Ga<sub>2</sub>BN<sub>3</sub> (Amm2); rev-vdW-DF2 (remark: doubtful: the cell and its end members may not have kept one structure); E<sub>mix</sub> (ref. BN and GaN, both P-6m2) 67.27 meV per atom
GaBN2 (Amm2); rev-vdW-DF2 (remark: doubtful: the cell and its end members may not have kept one structure); E<sub>mix</sub> (ref. BN and GaN, both P-6m2) 182.8 meV per atom